## β-Si₃N₄(0001) with 6.0 surface NH₂ and 6.0 surface NH species per square nanometre, reaction N-AlMe2* + NH3 → N-AlMe(NH2)* + CH4 (co-reactant's ligand exchange; following N-H* + AlMe3 → N-AlMe2* + CH4; the grafted Al is bonded to one N and two NH2 of the surface), A = 1.50 nm² per surface cell
rev-vdW-DF2//r2SCAN+rVV10 results
remark: r2SCAN+rVV10 missed its lab check on barriers
energy barrier measured from the adsorbed state: 1.60 eV
transition-state energy relative to the separated reactants: 1.23 eV
activation energy of the reverse reaction starting from the adsorbed products: 2.23 eV

## Mg_Pd in Pd(111) (site depth 2.3 Å)
BEEF-vdW on rescaled rev-vdW-DF2 geometries results
remark: the same calculation in rev-vdW-DF2 missed its lab check on pure metals
energy to replace one palladium atom with magnesium using the elemental solids as reservoirs: -2.34 eV
E_seg (vs. equivalent site 4.5 Å deep, negative when this site is preferred): -0.16 eV

## Mo₃Si (Pm3̄n, No. 223), bound F–vacancy pair, with the vacancy on the Mo site,, F coordinated by 3 Mo and 3 Si
r2SCAN+rVV10 on rescaled r2SCAN geometries results
remark: not checked against measurements
binding energy of interstitial fluorine to the vacancy excluding ZPE (positive for attraction): 3.39 eV
vacancy trap binding energy for the fluorine interstitial (attraction positive, r2SCAN ZPVE included): 3.42 eV

## bare (110) face of RuAl, P atom (bonded to 3 Cl, and to Ru of the surface) of intact adsorbed PCl3, coverage = 1.00/nm2
r2SCAN ΔSCF on r2SCAN+rVV10 geometries results
remark: its lab check passed, but had no case like this; at best metastable, as a reacted form is lower
P 2p3/2 BE (vs. EF, one-point calibration to experiment): 131.55 eV

## dried amorphous SiO₂ with 1.4 × 10¹⁴ free OH/cm² and strained, exposed surface Si, reaction HfCp(NMe2)3 → Hf(C5H5)(NMe2)2* + NMe2* (opening one of the surface's Si-O bonds; HfCp(NMe2)3 = (cyclopentadienyl)tris(dimethylamido)hafnium), surface cell area 1.45 nm², p = 10 Pa
transition-state theory on rev-vdW-DF2//r2SCAN+rVV10 results
remark: this method missed its lab check on sticking probabilities; a lower path may exist; an unconfirmed saddle; one patch of a glass that a learned potential made; the adsorbed molecule has a nearly broken bond; the slab has a lower form; with estimated vibrations
log10(r_net / s⁻¹) per site at 150 °C, competing reactions neglected: 2.3
log10(r_net / s⁻¹) per site at 250 °C, competing reactions neglected: 4.0
log10(r_net / s⁻¹) per site at 350 °C, competing reactions neglected: 4.0
log10(r_net / s⁻¹) per site at 450 °C, competing reactions neglected: 4.0

## substitutional Ta at a top-layer Al site of the Al-terminated Al₃Ti(110) surface
BEEF-vdW on rescaled rev-vdW-DF2 geometries results
remark: the same calculation in rev-vdW-DF2 missed its lab check on pure metals
energy to replace one aluminum atom with tantalum using the elemental solids as reservoirs: 2.03 eV
E_seg (vs. equivalent site 5.4 Å deep, negative when this site is preferred): 0.75 eV

## Pca21-phase Hf₀.₅Zr₀.₅O₂ with Mo on 12.5% and vacancies on 6.25% of the cation sites, the vacancies compensating the dopant charge, fully relaxed, one Zr₁₄Hf₁₂Mo₄O₆₄ SQS, uniform switching through the tetragonal P4_2/nmc structure
r2SCAN+rVV10 results
remark: the tetragonal structure is distorted
cell volume per cation at the saddle point: 33.61 Å^3
calculated energy band gap (at the transition state): 2.00 eV

## trisilylamine adsorbed on 4H-SiC(0001), with one OH on each top Si atom, coverage 1.02 per nm², intact
r2SCAN+rVV10 results
remark: not checked against measurements; an idealized termination
adsorption energy E_ads (negative = exothermic): -0.47 eV

## a single Mo adatom on bare GaAs(110)
r2SCAN+rVV10 results
remark: this method missed its lab check on metal adatoms; it lies within the top layers, so is no ordinary adatom; functionals disagree on its spin
Eb of the adatom relative to the free atom (negative = bound): -2.887 eV

## Mo(CO)₂* → Mo(CO)* + CO* on hex. MoSi₂(101̄1) (Si-term.)
optB88-vdW//rev-vdW-DF2 results
remark: this method puts whole depositions too far uphill; the surface itself rearranges
ΔrE for separately adsorbed species: 0.53 eV

## H-decorated (112̄1)[11̄00] symmetric tilt grain boundary in hcp Ru, interstitial dopant, areal concentration 2.39×10¹⁸ m⁻²
r2SCAN + Landauer transport results
remark: this method missed its lab check on pure metals' clean boundaries; the solute hardly binds there; the solute's site lies off the boundary plane
solute-induced increase in specific grain boundary resistance: 0.026 fΩ m²
AR: 0.422 fΩ m²
1 − T̄ (T̄ = mean electron transmission probability): 39.8 %
Landauer conductance divided by cross-sectional area: 0.9442 ×10¹⁵ S/m²

## SiGe:Al (F-43m, N_Al = 3.7×10²⁰ cm⁻³, 1.56% of Si sites), chemically ordered alloy, periodic neutral impurities, r2SCAN lattice of the undoped host, spin-orbit coupling neglected
TASK on r2SCAN geometries results
remark: not checked against measurements
band velocity renormalization v/v_undoped at the Fermi surface (corrected for Brillouin-zone folding): 0.98
spectral weight retained by the unfolded band at EF: 94 %
projection of the band onto Al atoms at the Fermi surface: 1.4 %
contribution of the replaced host atom to the band at the Fermi surface before doping: 0.6 %

## bare (100) face of TiN, reaction Hf(NMe2)4 → C8H23HfN4* + H* (by C-H scission, on the surface's metal atoms; Hf(NMe2)4 = tetrakis(dimethylamido)hafnium) at a full inhibitor layer of butylphosphonic acid (bound by BuPO3H2 → PC4H10O3* + ½ H2; 5.6 per nm²), A = 1.78 nm² per cell
rev-vdW-DF2//r2SCAN+rVV10 results
remark: not checked against measurements; a surface atom is drawn up, over an unknown barrier; from a constrained structure, not a true saddle; its electronic state is in doubt
transition-state energy relative to the separated reactants: 9.35 eV
reaction barrier from the adsorbed state: 9.83 eV
ΔETS, inhibited minus uninhibited surface, each at its best site: 10.85 eV

## the reaction WOCl4* + H* → WOCl3* + HCl* on W(110)
harmonic transition-state theory on r2SCAN+rVV10//rev-vdW-DF2 results
remark: the same calculation in rev-vdW-DF2 missed its lab check on barriers; the barrier may be far too high, as the path may not begin at the reactant's lowest pose; only an estimate, as no saddle converged
log10 of the site-normalized forward rate constant in s⁻¹ at unit coverages, 200 °C: -8.6
log10 of the site-normalized forward rate constant in s⁻¹ at unit coverages, 300 °C: -4.5
log10 of the site-normalized forward rate constant in s⁻¹ at unit coverages, 400 °C: -1.5
log10 of the reverse rate constant in s⁻¹ at 300 °C, per site at unit coverages: 6.0

## (111)-oriented silicon passivated with one hydrogen atom on each topmost atom, ordered monolayer of the alkyne C20H38 (Si-H* + R-C≡CH → Si-CH=CHR*, R = octadecyl), molecules packed at 3.13 per nm², 2 to a cell
optB88-vdW on rev-vdW-DF2 geometries results
remark: this kind of calculation missed its lab check; such changes were mostly too negative
work function shift ΔΦ on coating (vacuum-level step, excluding band bending): -0.86 eV

## gas-phase reaction Si(OiPr)4 + HF → SiF(OiPr)3 + iPrOH
transition-state theory on PBE0-D3(BJ) results
remark: not checked against measurements; the barrier from the reactants' complex may be much higher
log10 of the reaction frequency per molecule (s⁻¹) in 100 Pa of co-reactant at 200 °C: -3.3
log10 of the reaction frequency per molecule (s⁻¹) in 100 Pa of co-reactant at 300 °C: -2.3
log10 of the reaction frequency per molecule (s⁻¹) in 100 Pa of co-reactant at 400 °C: -1.5

## the gas-phase oxidative addition Co(CO)3 + SiH2Cl2 → Co(SiH2Cl)Cl(CO)3
ωB97M-V//ωB97X-D3(BJ) results
Eckart tunneling correction factor for the highest transition state at 100 °C: 1
Eckart tunneling correction factor for the highest transition state at 200 °C: 1
Eckart tunneling correction factor for the highest transition state at 300 °C: 1
Eckart tunneling correction factor for the highest transition state at 400 °C: 1

## MoCl₅ → MoCl₄* + Cl* product state on amorphous Ta₂O₅ with 4.7 OH/nm² (relaxed, with one surface O detached and bound to Mo), reaction MoOCl4* + H2 → MoHOCl3* + HCl, surface cell area 1.27 nm², p = 10 Pa
transition-state theory on ωB97M-V//r2SCAN+rVV10 results
remark: not checked against measurements; one patch of a glass that a learned potential made; the precursor's own reaction is doubtful; the reference surface relaxed to a lower form; the slab has a lower form
log10(r_net / s⁻¹) per site at 150 °C, competing reactions neglected: -11.9
log10(r_net / s⁻¹) per site at 250 °C, competing reactions neglected: -9.1
log10(r_net / s⁻¹) per site at 350 °C, competing reactions neglected: -7.3
log10(r_net / s⁻¹) per site at 450 °C, competing reactions neglected: -5.9

## fluorinated α-Al2O3(0001), with 15.3 bridging F per nm², after replacing 4.4 O per nm² by 2 F each, 1.37 nm² cell
rev-vdW-DF2//r2SCAN+rVV10 results
remark: a rebuilt layer, which a real surface needn't reach
vacuum-level shift ΔE_vac from the unmodified surface, with the slab-interior potential as reference: 0.90 eV

## substitutional N at the O site in a-InGaZnO with In:Ga:Zn = 4:1:1, site average, EF at the conduction-band edge, referenced to ½N₂ and ½O₂
r2SCAN results
remark: a learned potential made the glass; not checked against measurements, and a related check on crystals missed; a single hole may be bound too weakly
formation energy in charge state 0: 4.71 eV

## reaction 2 Ni(acac)2(g) + SiCl4(g) + 16 H2(g) → Ni2Si(s) + 10 C2H4(g) + 4 HCl(g) + 8 H2O(g), acac: acetylacetonate
ωB97M-V with measured sublimation enthalpies and rev-vdW-DF2's formation energy of the solid results
remark: this method missed its lab check
ΔH(298 K) of reaction: 1.74 eV

## the reaction CH3CH(CH2)OH* → CH3C(CH2)OH* + H* on Ni(111)
harmonic transition-state theory on r2SCAN+rVV10//rev-vdW-DF2 results
remark: the same calculation in rev-vdW-DF2 missed its lab check on barriers
log10(k1/s⁻¹), forward step, T = 200 °C: 11.4
log10(k1/s⁻¹), forward step, T = 300 °C: 11.6
log10(k1/s⁻¹), forward step, T = 400 °C: 11.8
log10 of the reverse rate constant in s⁻¹ at 300 °C, per site at unit coverages: 7.1

## CuAu-I ordered InGaAs2 (P-4m2), C on As's site next to interstitial H, In and Ga in alternate (001) planes (the real alloy is mostly random), charge 0, atom: Ga with 1 C at 2.00 Å and 3 As at 2.48 to 2.54 Å, 2.0 Å from the defect
r2SCAN ΔSCF results
remark: such values missed their lab check, which had only other elements; one k-point can split like atoms by about 0.3 eV
change in gallium 2p binding energy from its perfect-crystal value: -0.27 eV
Ga 2p initial-state CLS vs. defect-free bulk: -0.34 eV
final-state contribution to the Ga 2p core-level shift relative to the perfect crystal: 0.07 eV

## gaseous Ru(SiH2Cl)Cl(CO)4
ωB97X-D3(BJ) results
molecular dipole moment: 3.99 D

## SiCl₄(ads) on clean Nb(110), molecular adsorption, coverage 0.81 nm⁻²
r2SCAN+rVV10 results
remark: at best metastable, as a reacted form is lower in r2SCAN+rVV10
net atoms-in-molecules (Bader) charge on the adsorbate: -0.21 e
work function change upon adsorption: -0.82 eV

## dissociation of adsorbed AlBrCl into AlBr* and Cl* on Al-terminated Al₃Ta(110)
harmonic transition-state theory on r2SCAN+rVV10//rev-vdW-DF2 results
remark: the same calculation in rev-vdW-DF2 missed its lab check on barriers; the surface itself rearranges
log10 of the reverse rate constant in s⁻¹ at 300 °C, per site at unit coverages: 13.1

## reaction H2* → 2 H* on Si-terminated CoSi2(111) precovered with 8.1 Cl per nm², in-plane cell area 1.12 nm²
optB88-vdW//rev-vdW-DF2 results
remark: the same calculation in rev-vdW-DF2 missed its lab check on clean surfaces' barriers; the surface itself rearranges; DFT didn't follow the whole path
ETS − EIS, with the adsorbed reactant as initial state: 1.05 eV
transition-state energy relative to the separately adsorbed products: 1.19 eV
transition-state level on the energy profile, with the gas-phase reactant as zero: 0.99 eV

## reaction AlCpI2* → AlI2* + (Cp)* on Al/Rh-terminated RhAl(110)
harmonic transition-state theory on r2SCAN+rVV10//rev-vdW-DF2 results
remark: the same calculation in rev-vdW-DF2 missed its lab check on barriers; a pose with a barely broken bond is lower; close to its periodic image, so may depend on the cell's size; the barrier may be far too high, as the path may not begin at the reactant's lowest pose; only an estimate, as no saddle converged
log10 of the reverse rate constant in s⁻¹ at 300 °C, per site at unit coverages: 2.4

## HfOsGe (P6̄2m, No. 189), crystal structure from r2SCAN
HSE06 results
Fermi velocity averaged over the Fermi surface: 6.65 ×10⁵ m/s

## SiHBr adsorbed on Mo(110)
RPBE//rev-vdW-DF2 results
remark: the same calculation in rev-vdW-DF2 missed its lab check; some starts fell apart, so it may be short-lived
E_f [SiH₄(g)/HBr(g)/H₂(g) reference]: -2.20 eV

## brookite TiO₂(100) (Pbca, free-standing slab, 3 cation layers), pristine surface, indexed using lattice parameters 9.2, 5.4 and 5.1 Å
HSE06 on r2SCAN+rVV10 geometries results
remark: not checked against measurements; the k-mesh can miss a band edge
electron affinity (E_vac − bulk EC), higher-E_vac face: 5.10 eV
EA (bulk band edge, lower-vacuum-level surface): 4.92 eV

## Ti-site co-substituted SrTiO₃ perovskite (1 Y + 1 Ta, 8-f.u. cell), lowest-energy configuration found, zero stress, space group P1, pseudocubic axes a ≤ b ≤ c, single-domain response at 0 K and constant strain
LDA results
remark: the same calculation in r2SCAN+rVV10 missed its lab check; the cell is polar, so this may be a frozen ferroelectric's response; omits the quantum motion that keeps real SrTiO3 non-polar
minimum principal static relative permittivity: 46.2
intermediate principal static dielectric constant: 75.5
largest eigenvalue of the static dielectric tensor: 83.2